Computed values

r²SCAN+rVV10 with PBEsol's Born charges and ε∞ predicts that gadolinium-doped TiO2 anatase (2 Gd in place of titanium and 1 vacant oxygen site in 8 formula units) (lowest-energy configuration found, relaxed to zero stress, space group P1, parent anatase axes with a ≤ b, single domain at 0 K and constant strain) (remark: this method missed its lab check; the anatase cell is probably only metastable; the anatase cell is partly reconstructed) has a permittivity between fields of ±1 MV/cm (along c) of 25.5, a polarization induced by 1 MV/cm (along c, in the stiffer sense) of 2.17 μC/cm², an energy density stored at 1 MV/cm (along c, in the stiffer sense) of 1.08 J/cm³, a polarization induced by 1 MV/cm (along c, in the softer sense) of 2.18 μC/cm² and an energy density stored at 1 MV/cm (along c, in the softer sense) of 1.10 J/cm³.
r²SCAN+rVV10 with PBEsol's Born charges and ε∞ gives rutile TiO2 ((101) film strained 25% of the way to the lattice of MoO2, space group P1, the ideal rutile cell's axes, single domain at 0 K and fixed strain) (remark: this method missed its lab check; its symmetry isn't settled; undoped rutile TiO2 comes out much too soft) a permittivity between fields of ±1 MV/cm (normal to the film) of 310, a polarization induced by 1 MV/cm (normal to the film, in the stiffer sense) of 27.27 μC/cm² and an energy density stored at 1 MV/cm (normal to the film, in the stiffer sense) of 11.55 J/cm³.